{"compound": "SbH4Br", "space_group": "P4/nmm", "method": "r²SCAN+D3(BJ)", "GH [GPa]": 10.11, "Young's modulus (Voigt–Reuss–Hill average) [GPa]": 25.96, "c11 [GPa]": 32.58, "c12 [GPa]": 9.54, "c13 [GPa]": 16.41, "c33 [GPa]": 31.24}
{"compound": "Ir4Bi3AsS4", "space_group": "R3", "method": "HSE06", "GH [GPa]": 92.99, "Young's modulus (Voigt–Reuss–Hill average) [GPa]": 231.5, "mixing enthalpy with respect to P213 IrBiS and P213 IrAsS [meV atom⁻¹]": 46.97, "Poisson's ratio (Voigt–Reuss–Hill average)": 0.245, "polycrystalline P-wave velocity [km s⁻¹]": 4.811, "aggregate shear-wave velocity VS [km s⁻¹]": 2.796}
{"compound": "ordered Ga2Te2.5Se0.5", "space_group": "P1", "method": "PET-OMat-S+D3(BJ) (machine-learned potential)", "GH [GPa]": 17.98, "Young's modulus (Voigt–Reuss–Hill average) [GPa]": 44.69, "highest Γ-point phonon frequency of the simulation cell [cm-1]": 255.1, "mixing enthalpy with respect to Cc Ga2Se3 and Cc Ga2Te3 [meV atom⁻¹]": 3.857, "Poisson's ratio (Voigt–Reuss–Hill average)": 0.243, "polycrystalline P-wave velocity [km s⁻¹]": 3.095}
{"compound": "Ta3NbN5", "space_group": "Cm", "method": "PET-MAD-S 1.6 (machine-learned potential)", "GH [GPa]": 127.4, "Young's modulus (Voigt–Reuss–Hill average) [GPa]": 329.4, "highest Γ-point phonon frequency of the simulation cell [cm-1]": 638.8, "mixing enthalpy with respect to I4/m Ta4N5 and I4/m Nb4N5 [meV atom⁻¹]": -11.04, "Poisson's ratio (Voigt–Reuss–Hill average)": 0.293, "polycrystalline P-wave velocity [km s⁻¹]": 6.128}